Q: What does DFT (PBEsol) give for a neutral C vacancy (site 2 of 3) in Zr4V2C3N3 [P3m1] (36-atom cell)?
A: The total spin magnetic moment of the cell is 0.000 μB and the maximum site-projected spin moment is 0.000 μB.

Task: estimate the DFT (PBEsol) result for a neutral Sn vacancy (site 1 of 3) in Sn3GeSi6 [Cm] (30-atom cell) (remark: doubtful).
Answer: total spin magnetic moment of the cell 0.005 μB